DFT results

FePt2 (I4/mmm)
functional: r²SCAN
mean energy of a set of vacancies: 1.47 eV

Al₃CuDy₂ (R-3m, No. 166)
functional: r²SCAN
mean energy of a set of vacancies: 1.72 eV

6R-CaSi2 (R-3m)
functional: r²SCAN
mean energy of a set of vacancies: 1.01 eV

orthorhombic Ge₅Y₃
functional: r²SCAN
mean energy of a set of vacancies: 0.89 eV

Cu₃SiY₂ (P2₁/m, No. 11)
functional: r²SCAN
mean energy of a set of vacancies: 1.69 eV

Ge₆Mn₆Sc (P6/mmm, No. 191)
functional: r²SCAN
mean energy of a set of vacancies: 1.84 eV

Mg₂RuSi₂ (C2/m, No. 12)
functional: r²SCAN
mean energy of a set of vacancies: 1.50 eV

Mn2VGe (Fm-3m)
functional: r²SCAN
mean energy of a set of vacancies: 0.52 eV

Cd₃Sc (P6₃/mmc, No. 194)
functional: r²SCAN
mean energy of a set of vacancies: 1.02 eV

Ge₂Ti₃ (P4/mbm, No. 127)
functional: r²SCAN
mean energy of a set of vacancies: 2.27 eV

Fe6AlGe (P4/mmm)
functional: r²SCAN
mean energy of a set of vacancies: 1.50 eV

Fe₂MnSn₃ (Cmmm, No. 65)
functional: r²SCAN
mean energy of a set of vacancies: 1.08 eV

Ge₄Ho₂Ta₃ (P2₁/c, No. 14)
functional: r²SCAN
mean energy of a set of vacancies: 2.40 eV

YSi3 (I4/mmm)
functional: r²SCAN
mean energy of a set of vacancies: 0.46 eV

Bi₅La₃Mg (P6₃/mcm, No. 193)
functional: r2SCAN+rVV10
mean energy of a set of vacancies: 1.13 eV

CoFeNi₃ (Cmcm, No. 63)
functional: r²SCAN
mean energy of a set of vacancies: 1.74 eV